Simulation summary

| crystal | symmetry | functional | remark | mixing energy relative to NiAl and RhAl in the Pm-3m structure [meV per atom] |
|---|---|---|---|---|
| NiRh3Al4 | Im-3m, #229 | LDA (VWN) | doubtful: it includes the strain energy of another functional's geometry | 37.53 |
| Ni3RhAl4 | Im-3m, #229 | LDA (VWN) | doubtful: it includes the strain energy of another functional's geometry | 40.10 |